Computed values

Crystal, Theory, Result
trigonal SiO2 (01-11) covered by Ag2BaSnSe4 (001), r²SCAN+rVV10, shortest interatomic distance across the interface 2.24 Å
"cubic CdS (110) on a BaSnO3 (110) substrate, coincidence cell 3", r²SCAN+rVV10 with HSE06 band edges, Ev(CdS) - Ev(BaSnO3) 1.23 eV; Ec(CdS) - Ec(BaSnO3) 0.751 eV